tetragonal rubidium potassium copper carbide (RbKCu<sub>2</sub>C<sub>4</sub>) in P-4m2
functional: MGGAC
computed minimum vertical band gap: 2.204 eV